Relaxed structures from a DFT study of an N vacancy near the interface of SiO2 on the polar faces of GaN

They can include metastable forms and reference structures, such as a clean host or a free molecule. Learned potentials proposed many of the starting structures, and made any amorphous part.

A reaction's end (Ga79H8N74O73Si33, charge +1), relaxed in r2SCAN:
267
Lattice="11.4786 0 0 -0.4415 11.4701 0 0.483 -0.349 25.1699" pbc="T T T"
N 2.294 8.858 0.426
N 8.462 7.231 0.469
N 5.406 8.041 0.639
N 4.591 11.124 0.596
N 9.406 4.163 0.654
N 3.184 5.739 0.666
N 0.104 6.481 0.692
N 1.886 0.467 0.843
N 1.008 3.47 0.84
N 6.244 4.895 0.772
N 10.707 9.572 0.823
N 7.72 10.356 0.838
N 10.313 1.19 0.894
N 7.209 1.914 0.871
N 4.085 2.723 0.944
Ga 8.064 5.445 1.137
Ga 1.86 7.075 1.243
Ga 10.254 7.746 1.237
Ga 4.061 9.361 1.199
Ga 11.126 4.742 1.347
Ga 4.941 6.252 1.262
Ga 7.192 8.552 1.308
Ga 1.024 10.099 1.314
Ga 6.755 0.107 1.383
Ga 3.709 0.881 1.351
Ga 8.982 2.432 1.425
Ga 5.864 3.136 1.438
Ga 2.752 4.008 1.423
Ga 0.56 1.706 1.494
Ga 9.451 10.893 1.49
N 8.129 5.507 3.138
N 4.926 6.289 3.208
N 1.888 7.052 3.237
N 10.252 7.783 3.237
N 4.084 9.326 3.213
N 6.748 0.133 3.346
N 3.681 0.907 3.334
N 11.147 4.726 3.311
N 7.179 8.529 3.273
N 1.018 10.079 3.279
N 0.577 1.679 3.417
N 8.947 2.442 3.379
N 5.865 3.195 3.4
N 2.762 3.984 3.359
Ga 6.321 5.02 3.433
N 9.409 10.846 3.415
Ga 9.378 4.239 3.943
Ga 3.199 5.774 3.932
Ga 0.116 6.525 3.898
Ga 8.518 7.263 3.92
Ga 5.392 8.055 3.911
Ga 2.339 8.821 3.926
Ga 10.74 9.548 3.947
Ga 1.911 0.384 3.969
Ga 10.284 1.169 4.024
Ga 7.193 1.911 4.018
Ga 4.078 2.696 4.011
Ga 0.994 3.474 3.993
Ga 7.627 10.317 3.972
Ga 4.539 11.087 3.962
H 6.662 6.342 4.808
H 6.496 5.745 5.287
N 1.901 0.385 5.923
N 0.989 3.458 5.926
N 9.345 4.242 5.904
N 3.236 5.751 5.888
N 0.124 6.515 5.874
N 8.489 7.23 5.911
N 5.409 7.995 5.908
N 2.346 8.823 5.891
N 10.738 9.548 5.902
N 7.618 10.314 5.93
N 4.544 11.078 5.925
N 10.276 1.158 5.97
N 7.15 1.953 5.951
N 4.104 2.719 5.958
Ga 8.928 2.441 6.548
Ga 11.146 4.728 6.538
Ga 1.898 7.039 6.512
Ga 10.267 7.782 6.549
Ga 6.743 0.143 6.579
Ga 3.664 0.902 6.565
Ga 0.588 1.665 6.574
Ga 5.883 3.344 6.594
Ga 2.743 3.982 6.568
Ga 7.176 8.533 6.586
Ga 4.105 9.302 6.586
Ga 1.012 10.081 6.582
Ga 9.404 10.81 6.553
Ga 8.088 5.474 6.701
Ga 4.924 6.255 6.685
N 1.927 7.035 8.438
N 6.76 0.134 8.532
N 3.642 0.898 8.513
N 0.601 1.66 8.527
N 8.917 2.447 8.473
N 5.841 3.228 8.542
N 2.711 4.004 8.506
N 11.132 4.706 8.478
N 10.256 7.789 8.498
N 7.191 8.546 8.547
N 9.429 10.8 8.5
N 8.03 5.499 8.622
N 4.977 6.266 8.607
N 4.125 9.307 8.554
N 1.014 10.083 8.557
Ga 10.264 1.162 9.03
Ga 0.153 6.513 9.015
Ga 4.043 2.721 9.087
Ga 4.541 11.127 9.144
Ga 1.905 0.391 9.24
Ga 7.161 1.94 9.154
Ga 0.969 3.447 9.203
Ga 9.381 4.196 9.171
Ga 3.186 5.757 9.224
Ga 8.511 7.291 9.238
Ga 5.457 8.036 9.249
Ga 2.332 8.788 9.159
Ga 10.745 9.537 9.222
Ga 7.67 10.336 9.182
Ga 6.254 4.967 9.306
N 10.227 1.176 10.904
N 0.222 6.514 10.876
N 3.982 2.756 10.968
N 7.123 1.949 11.099
N 9.356 4.196 11.097
N 3.216 5.756 11.137
N 2.371 8.791 11.103
N 7.737 10.358 11.127
N 4.531 11.146 11.124
N 0.894 3.421 11.221
N 8.506 7.265 11.202
N 1.926 0.402 11.29
N 6.212 4.949 11.295
N 5.479 8.05 11.256
N 10.788 9.479 11.259
Ga 4.12 9.34 11.519
Ga 11.107 4.837 11.629
Ga 6.798 0.152 11.722
Ga 0.426 1.562 11.728
Ga 8.918 2.404 11.692
Ga 10.351 7.587 11.698
Ga 9.534 10.901 11.697
Ga 3.744 1.043 11.763
Ga 5.716 3.107 11.76
Ga 2.709 3.985 11.823
Ga 8.017 5.443 11.803
Ga 1.885 6.998 11.813
Ga 7.269 8.615 11.917
Ga 1.093 10.031 11.929
Ga 4.907 6.262 11.993
O 10.63 6.049 13.065
O 10.968 0.332 13.195
O 4.887 2.036 13.222
H 2.71 3.916 13.345
H 1.658 6.944 13.318
O 6.651 -0.178 13.458
O 8.936 1.981 13.452
O 8.19 5.297 13.587
O 7.414 8.928 13.706
O 1.48 9.782 13.669
O 4.807 6.37 13.81
Si 9.831 0.925 14.274
Si 9.615 5.578 14.265
Si 7.082 10.349 14.426
Si 4.972 2.429 14.828
O 8.513 11.11 14.757
O 6.068 3.645 14.87
O 3.17 8.086 14.902
O 10.167 4.244 14.96
Si 2.4 9.509 14.951
O 3.566 10.652 14.953
Si 3.931 6.678 15.137
O 3.522 2.918 15.342
O 2.816 5.491 15.332
O 9.639 6.83 15.287
O 10.59 1.677 15.484
O 0.996 3.492 15.7
O 6.112 10.241 15.733
O 5.453 1.205 15.754
Si 10.906 3.204 15.949
Si 2.503 4.024 15.944
O 7.371 5.864 16.033
Si 4.747 11.086 15.986
Si 6.784 4.332 16.161
O 1.554 9.588 16.311
Si 8.526 6.96 16.442
O 4.782 6.801 16.55
O 7.916 3.318 16.7
O 8.2 8.54 16.651
O 10.513 9.891 16.847
O 5.626 4.456 17.296
O 10.357 3.361 17.482
O 2.646 4.11 17.528
Si 0.502 9.608 17.509
Si 9.034 9.668 17.483
O 4.221 10.814 17.489
O 8.122 10.992 17.675
Si 5.274 5.945 17.861
O 9.122 6.485 17.87
Si 8.823 3.217 18.05
O 0.529 8.178 18.293
O 0.914 10.806 18.54
O 6.606 6.443 18.689
O 8.567 1.834 18.827
Si 2.755 4.876 18.927
O 4.071 5.828 18.929
Si 4.876 -0.168 19.019
Si 8.011 0.328 18.986
O 9.39 9.213 19.005
O 6.421 0.278 19.134
O 8.36 4.376 19.096
Si 8.138 5.984 19.06
O 1.462 5.812 19.193
O 3.994 1.172 19.285
Si 0.997 7.31 19.581
O 2.905 3.674 19.977
O 4.027 10.059 20.006
Si 1.195 -0.124 20.066
O 2.27 8.057 20.24
O 1.644 1.416 20.289
Si 3.124 2.112 20.287
O 8.148 11.09 20.334
Si 9.436 10.121 20.355
O 8.599 6.638 20.456
O 10.696 11.121 20.494
O 11.24 7.146 20.64
Si 2.869 9.39 20.933
O 1.683 10.481 21.064
Si 9.778 7.383 21.277
O 9.486 8.966 21.473
O 3.957 2.203 21.672
O 5.365 0.044 22.306
O 3.239 8.946 22.466
Si 4.833 1.471 22.788
O 9.673 6.768 22.807
O 5.729 8.969 23.35
O 4.918 4.464 23.498
O 11.058 4.584 23.491
O 2.315 5.051 23.495
O 1.109 7.652 23.503
O 6.047 2.228 23.574
O 9.781 2.206 23.568
O 6.98 6.563 23.627
O 1.129 1.205 23.732
O 8.362 4.4 23.65
O 7.789 -0.232 23.809
O 4.283 6.907 23.765
Si 2.273 8.71 23.761
O 8.293 8.655 23.801
O 9.919 10.644 23.824
Ga 5.605 10.702 23.752
O 3.709 1.01 23.938
Ga 6.6 3.99 23.927
Ga 0.748 5.897 23.885
Si 8.531 7.077 23.902
O 1.614 10.201 23.873
Si 9.807 3.741 24.001
Si 3.758 5.385 24.038
Si 5.738 7.572 24.032
Ga 10.865 0.886 24.081
Si 2.312 0.277 24.248
Si 8.447 10.179 24.234
H 7.679 1.507 25.014
H 1.498 3.059 24.986
H 11.137 9.347 24.976
H 4.615 2.384 25.096

A reaction's end (Ga79H8N74O73Si33, charge +1), relaxed in r2SCAN:
267
Lattice="11.4786 0 0 -0.4415 11.4701 0 0.483 -0.349 25.1699" pbc="T T T"
N 2.317 8.861 0.433
N 8.479 7.24 0.477
N 4.604 11.126 0.612
N 9.414 4.181 0.662
N 6.271 4.898 0.747
N 3.237 5.744 0.715
N 0.131 6.494 0.697
N 5.421 8.023 0.685
N 1.901 0.475 0.848
N 1.03 3.476 0.839
N 10.723 9.586 0.814
N 7.729 10.37 0.843
N 10.323 1.202 0.896
N 7.204 1.941 0.905
N 4.129 2.735 0.976
Ga 8.063 5.457 1.173
Ga 1.891 7.077 1.25
Ga 10.274 7.757 1.225
Ga 4.082 9.359 1.214
Ga 3.728 0.893 1.349
Ga 11.145 4.751 1.335
Ga 7.207 8.564 1.312
Ga 1.043 10.103 1.308
Ga 6.766 0.126 1.386
Ga 8.989 2.445 1.419
Ga 2.776 4.007 1.43
Ga 5.008 6.219 1.351
Ga 0.572 1.714 1.49
Ga 5.894 3.203 1.523
Ga 9.464 10.904 1.484
N 8.155 5.538 3.147
N 1.915 7.054 3.241
N 10.279 7.802 3.221
N 4.103 9.319 3.229
N 3.688 0.903 3.336
N 11.174 4.733 3.299
N 5.006 6.256 3.322
N 7.191 8.549 3.276
N 1.034 10.082 3.274
N 6.753 0.145 3.355
N 0.584 1.684 3.415
N 8.95 2.452 3.382
N 2.776 3.983 3.369
N 9.418 10.857 3.412
N 5.882 3.239 3.47
Ga 6.424 5.048 3.796
Ga 9.408 4.251 3.92
Ga 3.218 5.772 3.942
Ga 0.13 6.535 3.883
Ga 8.539 7.296 3.895
Ga 5.421 8.051 3.926
Ga 2.352 8.823 3.927
Ga 10.754 9.561 3.935
Ga 1.913 0.385 3.96
Ga 10.287 1.18 4.017
Ga 7.193 1.922 4.014
Ga 4.082 2.69 4.005
Ga 1.006 3.477 3.988
Ga 7.636 10.331 3.966
Ga 4.545 11.085 3.961
H 6.953 5.283 5.389
N 1.863 0.369 5.916
N 0.981 3.449 5.922
N 9.394 4.236 5.882
N 3.158 5.754 5.891
N 0.103 6.526 5.864
N 8.53 7.332 5.87
N 5.418 7.976 5.914
N 2.341 8.825 5.896
N 10.742 9.574 5.893
N 7.61 10.327 5.926
N 4.535 11.071 5.931
N 10.254 1.167 5.966
N 7.128 1.963 5.961
N 4.008 2.643 5.955
Ga 8.919 2.46 6.543
Ga 11.162 4.73 6.527
H 5.529 4.758 6.478
Ga 8.197 5.57 6.539
Ga 1.859 7.048 6.508
Ga 10.284 7.821 6.535
Ga 9.397 10.82 6.547
Ga 6.736 0.127 6.582
Ga 3.606 0.845 6.571
Ga 0.568 1.663 6.569
Ga 2.714 3.976 6.572
Ga 7.174 8.544 6.577
Ga 4.1 9.295 6.586
Ga 1.001 10.078 6.583
Ga 5.724 3.087 6.667
Ga 4.811 6.299 6.683
N 1.905 7.035 8.436
N 6.741 0.125 8.535
N 3.615 0.882 8.521
N 0.584 1.656 8.524
N 8.894 2.441 8.465
N 2.691 3.999 8.512
N 11.113 4.707 8.468
N 7.979 5.493 8.476
N 10.237 7.788 8.485
N 7.17 8.546 8.537
N 9.413 10.799 8.495
N 5.808 3.182 8.572
N 4.942 6.277 8.601
N 4.107 9.303 8.555
N 0.994 10.077 8.56
Ga 10.247 1.16 9.024
Ga 0.133 6.513 9.005
Ga 3.994 2.702 9.115
Ga 9.341 4.208 9.116
Ga 1.878 0.381 9.25
Ga 7.154 1.919 9.171
Ga 0.941 3.444 9.202
Ga 6.225 4.964 9.249
Ga 3.159 5.756 9.229
Ga 8.482 7.274 9.19
Ga 5.439 8.036 9.248
Ga 2.314 8.784 9.161
Ga 10.724 9.532 9.221
Ga 7.657 10.329 9.179
Ga 4.521 11.118 9.151
N 10.205 1.173 10.897
N 0.203 6.512 10.865
N 3.948 2.748 10.987
N 9.321 4.202 11.048
N 7.105 1.942 11.106
N 3.19 5.75 11.141
N 2.351 8.786 11.105
N 7.718 10.353 11.121
N 4.511 11.14 11.13
N 0.864 3.417 11.218
N 6.191 4.943 11.249
N 8.48 7.252 11.16
N 1.903 0.396 11.295
N 5.46 8.047 11.253
N 10.765 9.474 11.259
Ga 4.099 9.333 11.525
Ga 11.073 4.835 11.601
Ga 6.78 0.144 11.724
Ga 0.402 1.557 11.731
Ga 8.902 2.41 11.677
Ga 5.694 3.105 11.75
Ga 10.322 7.579 11.676
Ga 9.514 10.898 11.692
Ga 3.723 1.033 11.78
Ga 2.675 3.984 11.834
Ga 7.989 5.438 11.776
Ga 1.858 6.994 11.815
Ga 7.253 8.607 11.902
Ga 1.071 10.025 11.932
Ga 4.891 6.255 11.976
O 10.596 6.04 13.04
O 10.96 0.337 13.185
O 4.875 2.032 13.223
H 1.622 6.941 13.319
O 8.937 1.995 13.439
H 2.667 3.909 13.355
O 6.639 -0.185 13.459
O 8.164 5.288 13.56
O 7.416 8.925 13.691
O 1.479 9.787 13.669
O 4.808 6.351 13.795
Si 9.586 5.572 14.245
Si 9.824 0.934 14.264
Si 7.081 10.343 14.419
O 8.508 11.115 14.739
Si 4.965 2.424 14.829
O 6.063 3.638 14.867
O 10.142 4.245 14.949
O 3.18 8.081 14.872
Si 2.403 9.5 14.945
O 3.567 10.646 14.955
Si 3.938 6.672 15.123
O 3.516 2.914 15.345
O 2.821 5.49 15.329
O 9.62 6.831 15.261
O 10.585 1.683 15.473
O 0.985 3.508 15.678
O 6.115 10.233 15.728
O 5.45 1.2 15.752
Si 10.898 3.212 15.936
Si 2.495 4.026 15.94
O 7.373 5.853 16.022
Si 4.75 11.08 15.986
Si 6.781 4.324 16.157
O 1.561 9.561 16.308
Si 8.523 6.957 16.432
O 4.791 6.803 16.533
O 8.204 8.538 16.644
O 7.909 3.307 16.698
O 10.522 9.882 16.846
O 5.622 4.455 17.289
O 10.355 3.369 17.469
O 2.624 4.108 17.525
Si 0.511 9.596 17.509
Si 9.042 9.663 17.48
O 4.23 10.808 17.49
O 8.133 10.989 17.669
Si 5.276 5.947 17.85
O 9.124 6.481 17.856
Si 8.824 3.217 18.044
O 0.533 8.169 18.297
O 0.931 10.796 18.534
O 6.609 6.444 18.676
O 8.582 1.832 18.821
Si 2.757 4.871 18.924
O 4.068 5.831 18.911
Si 4.889 -0.171 19.019
Si 8.024 0.327 18.98
O 9.393 9.206 19.002
O 6.434 0.278 19.128
O 8.358 4.376 19.087
Si 8.142 5.985 19.052
O 1.467 5.805 19.207
O 4.009 1.169 19.285
Si 1.004 7.307 19.589
O 2.926 3.669 19.971
O 4.044 10.056 20.005
Si 1.21 -0.13 20.06
O 2.28 8.056 20.238
O 1.657 1.412 20.28
Si 3.138 2.108 20.288
O 8.161 11.09 20.329
O 8.607 6.64 20.446
Si 9.445 10.118 20.35
O 10.71 11.113 20.482
O 11.246 7.146 20.646
Si 2.884 9.386 20.933
O 1.698 10.479 21.061
Si 9.782 7.381 21.279
O 9.492 8.966 21.47
O 3.961 2.196 21.678
O 5.369 0.045 22.322
O 3.265 8.942 22.46
Si 4.845 1.478 22.8
O 9.674 6.77 22.807
O 5.734 8.971 23.416
O 4.941 4.476 23.502
O 11.079 4.599 23.502
O 1.143 7.652 23.498
O 6.059 2.237 23.579
O 9.802 2.224 23.576
O 8.38 4.411 23.631
O 2.343 5.036 23.561
O 6.989 6.573 23.647
O 1.145 1.199 23.731
O 7.796 -0.219 23.818
O 4.287 6.914 23.798
Si 2.309 8.708 23.764
O 8.312 8.663 23.807
Ga 5.612 10.712 23.773
O 9.926 10.657 23.824
Ga 6.622 4 23.947
Ga 0.777 5.904 23.896
Si 8.542 7.083 23.912
O 1.654 10.203 23.876
O 3.727 1.027 23.959
Si 9.819 3.761 24.005
Ga 10.878 0.897 24.081
Si 3.792 5.384 24.081
Si 5.747 7.564 24.077
Si 8.454 10.19 24.236
Si 2.332 0.282 24.254
H 7.644 1.558 25.048
H 1.528 3.068 24.985
H 11.152 9.366 24.968
H 4.701 2.405 25.13

A reaction's end (Ga79H8N74O73Si33, charge +1), relaxed in r2SCAN:
267
Lattice="11.4786 0 0 -0.4415 11.4701 0 0.483 -0.349 25.1699" pbc="T T T"
N 2.294 8.855 0.429
N 8.462 7.232 0.469
N 4.588 11.118 0.594
N 9.397 4.17 0.666
N 3.197 5.74 0.693
N 0.106 6.484 0.701
N 5.407 8.03 0.654
N 1.877 0.464 0.837
N 7.212 1.904 0.85
N 1 3.473 0.844
N 6.242 4.888 0.775
N 10.703 9.571 0.823
N 7.72 10.355 0.833
N 10.307 1.195 0.898
N 4.054 2.713 0.916
Ga 8.055 5.453 1.145
Ga 10.253 7.746 1.244
Ga 4.062 9.354 1.206
Ga 3.699 0.871 1.345
Ga 4.956 6.243 1.296
Ga 1.863 7.073 1.254
Ga 7.194 8.554 1.309
Ga 1.021 10.094 1.312
Ga 6.752 0.102 1.374
Ga 8.974 2.437 1.428
Ga 5.841 3.11 1.385
Ga 2.744 4.007 1.43
Ga 11.121 4.745 1.353
Ga 0.556 1.706 1.494
Ga 9.449 10.896 1.488
N 8.109 5.532 3.15
N 1.902 7.043 3.245
N 10.251 7.782 3.241
N 4.092 9.308 3.215
N 6.742 0.121 3.339
N 3.666 0.884 3.327
N 5.822 3.142 3.323
N 11.145 4.731 3.316
N 4.969 6.27 3.273
N 7.185 8.54 3.267
N 1.018 10.07 3.278
N 0.571 1.681 3.417
N 8.932 2.455 3.386
N 2.757 3.98 3.362
Ga 6.321 4.968 3.434
N 9.409 10.854 3.414
Ga 0.123 6.531 3.906
Ga 8.506 7.275 3.92
Ga 5.419 8.051 3.931
Ga 2.345 8.815 3.929
Ga 10.738 9.549 3.945
Ga 1.897 0.375 3.966
Ga 10.275 1.179 4.025
Ga 7.165 1.897 3.993
Ga 4.062 2.674 3.983
Ga 0.99 3.475 3.998
Ga 9.382 4.26 3.953
Ga 3.212 5.764 3.958
Ga 7.63 10.32 3.969
Ga 4.533 11.072 3.958
H 7.376 4.019 4.831
H 6.912 4.436 5.291
N 1.883 0.38 5.92
N 7.13 1.951 5.949
N 4.067 2.692 5.942
N 0.984 3.466 5.929
N 9.339 4.285 5.93
N 3.276 5.747 5.901
N 0.14 6.522 5.88
N 8.493 7.274 5.894
N 5.436 7.999 5.9
N 2.352 8.821 5.891
N 10.739 9.56 5.899
N 7.624 10.332 5.925
N 4.54 11.071 5.924
N 10.264 1.178 5.971
Ga 11.144 4.741 6.547
Ga 1.936 7.029 6.513
Ga 10.283 7.793 6.544
Ga 6.74 0.131 6.579
Ga 3.641 0.87 6.564
Ga 0.582 1.673 6.575
Ga 8.919 2.468 6.551
Ga 2.738 3.996 6.567
Ga 5.094 6.161 6.596
Ga 7.179 8.554 6.58
Ga 4.117 9.277 6.58
Ga 1.014 10.073 6.581
Ga 9.407 10.824 6.553
Ga 5.79 3.182 6.662
Ga 8.07 5.568 6.701
N 1.933 7.034 8.437
N 6.76 0.135 8.532
N 3.64 0.894 8.512
N 0.602 1.662 8.528
N 8.913 2.451 8.474
N 2.713 4.001 8.505
N 11.136 4.709 8.485
N 10.259 7.79 8.494
N 7.197 8.551 8.543
N 4.13 9.304 8.549
N 9.431 10.805 8.499
N 5.834 3.218 8.567
N 8.031 5.507 8.622
N 4.994 6.259 8.569
N 1.016 10.082 8.556
Ga 10.265 1.166 9.03
Ga 0.161 6.516 9.014
Ga 4.022 2.713 9.106
Ga 4.541 11.12 9.143
Ga 1.901 0.387 9.242
Ga 7.171 1.931 9.17
Ga 0.971 3.451 9.205
Ga 9.381 4.204 9.166
Ga 3.213 5.764 9.196
Ga 8.515 7.299 9.241
Ga 5.459 8.02 9.226
Ga 2.338 8.786 9.153
Ga 10.747 9.538 9.22
Ga 7.673 10.336 9.183
Ga 6.252 4.982 9.304
N 10.228 1.178 10.904
N 0.225 6.516 10.875
N 3.98 2.751 10.979
N 7.125 1.948 11.107
N 9.358 4.198 11.094
N 3.225 5.756 11.118
N 2.375 8.792 11.098
N 7.739 10.359 11.127
N 4.534 11.144 11.123
N 0.897 3.422 11.223
N 8.511 7.266 11.203
N 5.485 8.045 11.245
N 1.927 0.4 11.291
N 6.216 4.945 11.294
N 10.79 9.481 11.257
Ga 4.127 9.334 11.508
Ga 11.109 4.839 11.626
Ga 6.799 0.149 11.724
Ga 0.429 1.562 11.729
Ga 8.923 2.408 11.696
Ga 10.355 7.588 11.699
Ga 9.537 10.902 11.696
Ga 3.746 1.036 11.77
Ga 5.717 3.107 11.765
Ga 2.711 3.994 11.821
Ga 8.02 5.443 11.802
Ga 1.894 6.994 11.801
Ga 7.269 8.614 11.913
Ga 1.096 10.028 11.927
Ga 4.909 6.263 11.986
O 10.634 6.048 13.066
O 10.971 0.333 13.194
O 4.89 2.03 13.224
H 2.718 3.935 13.344
H 1.675 6.935 13.308
O 6.653 -0.178 13.461
O 8.94 1.983 13.454
O 8.194 5.294 13.585
O 7.415 8.927 13.702
O 1.483 9.78 13.667
O 4.805 6.374 13.805
Si 9.834 0.924 14.275
Si 9.618 5.576 14.264
Si 7.086 10.347 14.426
Si 4.974 2.424 14.83
O 8.516 11.108 14.755
O 6.071 3.64 14.871
O 3.163 8.08 14.909
O 10.169 4.244 14.963
Si 2.401 9.506 14.95
O 3.571 10.646 14.952
Si 3.934 6.676 15.136
O 3.523 2.911 15.34
O 2.823 5.485 15.335
O 9.64 6.83 15.285
O 10.593 1.675 15.485
O 0.998 3.491 15.701
O 6.116 10.236 15.732
O 5.455 1.2 15.756
Si 2.507 4.019 15.945
Si 10.909 3.202 15.951
O 7.376 5.857 16.032
Si 4.751 11.081 15.986
Si 6.788 4.327 16.161
O 1.552 9.595 16.308
Si 8.529 6.956 16.442
O 4.789 6.799 16.546
O 7.918 3.311 16.701
O 8.201 8.536 16.652
O 10.512 9.89 16.849
O 5.629 4.452 17.294
O 10.359 3.357 17.483
O 2.651 4.1 17.529
Si 0.503 9.61 17.508
Si 9.034 9.665 17.484
O 4.225 10.807 17.489
O 8.119 10.987 17.677
Si 5.277 5.942 17.858
O 9.126 6.481 17.869
Si 8.825 3.212 18.051
O 0.533 8.18 18.293
O 0.914 10.807 18.541
O 6.609 6.44 18.686
O 8.571 1.829 18.829
Si 2.757 4.873 18.924
O 4.074 5.825 18.925
Si 4.875 -0.168 19.017
Si 8.01 0.325 18.988
O 9.391 9.209 19.006
O 6.419 0.28 19.137
O 8.361 4.372 19.096
Si 8.141 5.98 19.059
O 1.466 5.812 19.187
O 3.991 1.172 19.276
Si 1 7.309 19.58
O 2.904 3.675 19.98
O 4.023 10.061 20.006
Si 1.194 -0.124 20.067
O 2.27 8.055 20.245
O 1.645 1.415 20.289
Si 3.124 2.112 20.283
O 8.146 11.084 20.336
Si 9.436 10.118 20.355
O 8.6 6.636 20.455
O 10.694 11.123 20.492
O 11.241 7.14 20.637
Si 2.868 9.39 20.936
O 1.679 10.479 21.066
Si 9.781 7.379 21.277
O 9.493 8.963 21.473
O 3.962 2.198 21.665
O 5.38 0.038 22.294
O 3.241 8.95 22.469
Si 4.838 1.461 22.777
O 9.673 6.763 22.806
O 5.727 8.96 23.367
O 4.916 4.463 23.507
O 11.058 4.583 23.503
O 2.316 5.035 23.534
O 1.117 7.641 23.497
O 6.046 2.226 23.567
O 9.777 2.21 23.579
O 6.979 6.56 23.633
O 1.126 1.202 23.729
O 8.361 4.402 23.651
Ga 5.603 10.696 23.75
O 7.788 -0.238 23.8
O 4.277 6.904 23.778
Si 2.275 8.704 23.763
O 8.295 8.652 23.796
O 9.919 10.646 23.824
O 3.709 0.983 23.918
Ga 6.6 3.989 23.922
Ga 0.751 5.894 23.897
Si 8.531 7.075 23.902
O 1.601 10.19 23.875
Si 9.803 3.745 24.011
Si 5.736 7.562 24.046
Ga 10.862 0.888 24.084
Si 3.762 5.381 24.061
Si 2.305 0.267 24.242
Si 8.447 10.176 24.229
H 7.705 1.483 24.994
H 1.493 3.067 24.989
H 11.133 9.346 24.976
H 4.544 2.37 25.069
